DFT results

With GGA-PBEsol, we obtain for NaAuSrSe2 (P2/c) a lowest optical phonon at the zone centre (negative if imaginary) of 40.66 cm⁻¹, a mean electronic relative permittivity of 5.920 and a long-wavelength refractive index (mean over directions) of 2.433.

With PET-OMAD-S+D3(BJ) (machine-learned potential), we obtain for CdYCsBr₆ (P312, trigonal) (remark: doubtful: it relaxed to a cell whose proportions differ from the given one's by over 8%) a lowest optical phonon at the zone centre (negative if imaginary) of 14.13 cm⁻¹.

Calculations on Mg2Y3Lu (P4/mmm) with GGA-PBEsol yield a lowest optical phonon at the zone centre (negative if imaginary) of 66.69 cm⁻¹.

With LDA, we obtain for SiS₂ (silicon disulfide) (P3₂21, trigonal) (at 1.5 GPa) a lowest optical phonon at the zone centre (negative if imaginary) of 67.64 cm⁻¹, a mean electronic relative permittivity of 6.859, a long-wavelength refractive index (mean over directions) of 2.619 and a birefringence (extraordinary less ordinary index) of 0.188.

With PET-OMat-S (machine-learned potential), we obtain for CdHf₂C (R3̄m, rhombohedral) a lowest optical phonon at the zone centre (negative if imaginary) of 72.77 cm⁻¹.

Calculations on PtHgCl₆ (C2/m, monoclinic) (-3% uniaxial strain along [001]) with rVV10 yield a lowest optical phonon at the zone centre (negative if imaginary) of 42.85 cm⁻¹.

With HSE, we obtain for In₂Al₂N₂PAs (Pmm2, orthorhombic) (+1% biaxial strain in the (100) plane) a lowest optical phonon at the zone centre (negative if imaginary) of 87.98 cm⁻¹.

Calculations on ordered Sn₀.₂₅Ge₀.₇₅Te (P3m1, trigonal) with r²SCAN+rVV10 yield a lowest optical phonon at the zone centre (negative if imaginary) of 41.53 cm⁻¹.

Calculations on ZnCdMgO₃ (P3̄m1, trigonal) (-1% uniaxial strain along [0001]) with r²SCAN yield a lowest optical phonon at the zone centre (negative if imaginary) of 61.73 cm⁻¹, a mean electronic relative permittivity of 4.424 and a long-wavelength refractive index (mean over directions) of 2.103.

With r²SCAN, we obtain for ordered Ba₀.₂₅Ca₀.₇₅Ge₂ (R32, rhombohedral) (-4.5% uniaxial strain along [0001]) a lowest optical phonon at the zone centre (negative if imaginary) of -52.82 cm⁻¹.

Calculations on LiNO₃ (lithium nitrate) (R32, rhombohedral) with GGA-PBEsol yield a lowest optical phonon at the zone centre (negative if imaginary) of 130.1 cm⁻¹.

Calculations on AuLaBa₂O₆ (Fm3̄m, cubic) with GGA-PBEsol yield a lowest optical phonon at the zone centre (negative if imaginary) of -85.02 cm⁻¹, a mean electronic relative permittivity of 6.036, a long-wavelength refractive index (mean over directions) of 2.457 and a birefringence (extraordinary less ordinary index) of 0.000.